wurtzite ZnO [P63mc], vacancy of O next to a vacancy of O, charge +1, spin 1/2, about C1 symmetry, nucleus: Zn with 3 O at 1.93 to 1.94 Å, 3.35 Å from the atom with the most spin by HSE06 hybrid DFT (remark: this charge is never the stable one; the isotropic part lacks core polarization) => isotropic hyperfine coupling constant of ⁶⁷Zn 70.7 MHz, ⁶⁷Zn anisotropic hyperfine constant b (A∥ = a + 2b) 5.37 MHz
InGaZnO<sub>4</sub> [P2/m], F<sub>i</sub>–F<sub>O</sub> pair, Ga and Zn ordered in rows, charge +1, spin 1/2, on the O site with 2 Ga and 2 Zn at a mean 1.99 Å, about C1 symmetry, nucleus: Zn with 5 O at 1.96 to 2.13 Å, 2.13 Å from the atom with the most spin by DD-PBE0 on HSE06 geometries (remark: the isotropic part lacks core polarization) => isotropic hyperfine coupling constant of ⁶⁷Zn -24.5 MHz, ⁶⁷Zn anisotropic hyperfine constant b (A∥ = a + 2b) 1.10 MHz